Ta4V2Ni3Si3 (Amm2) was studied in r2SCAN, where its crystal density equals 11.15 g cm⁻³, its E_coh equals 6.30 eV atom⁻¹ and its DOS(EF) equals 0.668 per eV per atom.
silver orthoborate (R32) was studied in r2SCAN+rVV10, where its crystal density equals 6.97 g cm⁻³, its energy above the convex hull of competing phases equals 62 meV/atom, its E_coh equals 4.46 eV atom⁻¹ and its DOS(EF) equals 0.17 per eV per atom.